Calculated properties

the reaction Ir(EtCp)(chd)* → Ir(cyclo[C(CHCH3)CHCHCHCH])(chd)* + H* on Ir(211) precovered with 7.7 O per nm² (1.82 nm² cell, chd: 1,3-cyclohexadiene) was studied in harmonic transition-state theory on RPBE//rev-vdW-DF2 (remark: DFT didn't follow the whole path; may be too fast, as any rise to the separated fragments isn't counted), where its log10 of the rate constant of the forward reaction in s⁻¹ at 200 °C equals -19.0, its log10 of the rate constant of the forward reaction in s⁻¹ at 300 °C equals -13.9, its log10 of the rate constant of the forward reaction in s⁻¹ at 400 °C equals -10.3 and its common logarithm of the reaction probability per surface collision from the gas phase at 300 °C, layer blocking not included equals -32.5.

Within harmonic transition-state theory on RPBE//rev-vdW-DF2, the reaction Mo((CH3)3CN)2(N(CH3)2)* → Mo((CH3)3CN)2* + N(CH3)2* on Mo(111) is found to have a log10 of the rate constant of the forward reaction in s⁻¹ at 200 °C of 13.0, a log10 of the rate constant of the forward reaction in s⁻¹ at 300 °C of 13.1, a log10 of the rate constant of the forward reaction in s⁻¹ at 400 °C of 13.1 and a log10(k$_{rev}$/s⁻¹) at 300 °C, per site at unit coverages of 6.6.

Within harmonic transition-state theory on r2SCAN+rVV10//rev-vdW-DF2, the reaction Ru(dmbd)* + O* → Ru* + CH3C(CH2)C(CH2)(CH3)O* on Ru(0001) (dmbd: 2,3-dimethylbutadiene) (remark: the same calculation in rev-vdW-DF2 missed its lab check on barriers; the saddle is only one stage's, and another may be higher; DFT didn't follow the whole path) is found to have a log10(k$_f$/s⁻¹) at 200 °C, per site at unit coverages of -16.5, a log10(k$_f$/s⁻¹) at 300 °C, per site at unit coverages of -11.7, a log10(k$_f$/s⁻¹) at 400 °C, per site at unit coverages of -8.2 and a log10(k$_{rev}$/s⁻¹) at 300 °C, per site at unit coverages of 0.3.

the reaction hfac* + NH3* → Hhfac* + NH2* on Rh(111) (Hhfac: hexafluoroacetylacetone (enol), hfac: hexafluoroacetylacetonate) was studied in harmonic transition-state theory on rev-vdW-DF2 (remark: this method missed its lab check on barriers; a lower minimum lies just before the saddle), where its log10(k$_f$/s⁻¹) at 200 °C, per site at unit coverages equals 4.0, its log10(k$_f$/s⁻¹) at 300 °C, per site at unit coverages equals 5.5 and its log10(k$_f$/s⁻¹) at 400 °C, per site at unit coverages equals 6.5.